formula & space group & system & functional & remark & net spin magnetisation per cell [Bohr magnetons] & maximum site-projected spin moment [Bohr magnetons] \\
\hline
epsilon-InSe & P-6m2, No. 187 & neutral vacant In site (site 1 of 2), calculated in a cell of 32 atoms & vdW-DF-C09 & doubtful: the moment doesn't fit the electron count, so bands are partly filled on this k-mesh & 0.512 & 0.052 \\